Calculated properties

monoclinic SrSe2 (C2/c), bismuth-for-selenium substitution, 1 in 16; r2SCAN+rVV10; theoretical widest gap in the density of states around E_F 1.071 eV; theoretical energy of the lowest unoccupied state relative to the highest occupied state 0.000 eV
ThNAt (P4/nmm), neutral Th vacancy, 24-atom cell; HSE06+D3(BJ); theoretical widest gap in the density of states around E_F 2.256 eV; theoretical energy of the lowest unoccupied state relative to the highest occupied state 0.000 eV; total spin magnetic moment of the cell 4 Bohr magnetons; largest atomic spin magnetic moment 0.576 Bohr magnetons
trigonal Te (P3121), (0001) surface, 15.9 Å film; WC (remark: doubtful: it includes the strain energy of another functional's geometry); specific surface energy 0.48 J/m²
monoclinic Ga3TeSeS (Cm); r2SCAN; theoretical band gap 1.41 eV
(010)-oriented orthorhombic YbPd2Si surface (Pnma), 6.9 Å film; PBEsol; density of states within about 0.2 eV of the Fermi energy 2.618 states/eV per atom
YPt2Ge (P63/mmc); PET-OMat-S (machine-learned potential); C44 54.13 GPa; VRH Poisson's ratio 0.352; longitudinal sound speed in the polycrystalline material 4.026 km s⁻¹; transverse wave speed c_T in a polycrystalline solid 1.925 km s⁻¹; Debye temperature Θ_D from the average sound velocity 241.6 K
monoclinic Mg4Pd6BiSb (C2/m); MACE-MPA-0 (machine-learned potential); G_VRH 27.00 GPa; Young's modulus (Voigt–Reuss–Hill average) 73.61 GPa; highest zone-center phonon frequency of the computed cell 241.0 cm^-1; alloy formation enthalpy from the P-3m1 parent compounds Mg2Pd3Sb and Mg2Pd3Bi 1.076 meV/atom; VRH Poisson's ratio 0.363; longitudinal sound speed in the polycrystalline material 3.844 km s⁻¹
orthorhombic Fe2AgS3 (Cmce), bismuth-for-sulfur substitution (4-fold site), 1 in 12; PBEsol+DMFT; largest long-lived d-shell local moment in the paramagnetic state 2.960 Bohr magnetons; max. d-shell μ_inst 3.109 Bohr magnetons